DFT results

At the DFT-HSE06 level, V_Al near the SiO$_{2}$/Al$_{0.25}$Ga$_{0.75}$N interface on the polar faces of Al$_{0.25}$Ga$_{0.75}$N (IF 1, metal-face (0001) Al$_{0.25}$Ga$_{0.75}$N against SiO$_{2}$, depth 5.9 Å in Al$_{0.25}$Ga$_{0.75}$N, NN: 4 N) (remark: one site in one model; not converged with the cell's size; an unsure charge correction; a broken-symmetry spin state; this method missed its lab check) shows an effective correlation energy U (negative for negative-U behavior), charge state -1 of 0.56 eV.
At the TASK level, C interstitial near the nitrided SiO$_{2}$/4H-SiC interface on the polar faces (0.6 Å into the amorphous SiO2 from interface 2, the C face, (000-1), of 4H-SiC against nitrided SiO2, bonded to 2 C at charge +2, bonded to 1 C + 3 Si at charge -2) (remark: one site in one model; includes a wider rearrangement of the stack; its rebonding leaves an atom further out short of a bond; the defect moves or rebonds away from this site; not converged with the cell's size; its depth differs with its charge; the same calculation in HSE06 missed its lab check) shows an effective correlation energy U (negative for negative-U behavior), charge state +1 of 2.82 eV, an effective correlation energy U (negative for negative-U behavior), charge state 0 of 3.06 eV and an effective correlation energy U (negative for negative-U behavior), charge state -1 of 0.08 eV.
According to HISS, In-on-Hf substitutional defect near the amorphous HfO$_{2}$/amorphous InGaZnO$_{4}$ heterointerface (a-HfO$_{2}$ side, 5.7 Å from interface 1, site with 7 O nearest neighbors) (remark: one site in one model; involves a charge at which the stack's own anions bond to each other; not converged with the cell's size; the same calculation in HSE06 missed its lab check) has an effective correlation energy U (negative for negative-U behavior), charge state 0 of -1.40 eV.